DFT results

Within PBEsol+SOC, Ni7CoTi4 [No. 10] (remark: doubtful: it includes the strain energy of another functional's geometry) is found to have an energy relative to the composition-weighted average of TiCo2 and TiNi2 in their Fd-3m forms of -0.569 meV/atom.
Within TM, Ti4Co7Ni [P2/m] (remark: doubtful: it includes the strain energy of another functional's geometry) is found to have an energy relative to the composition-weighted average of TiCo2 and TiNi2 in their Fd-3m forms of 4.321 meV/atom.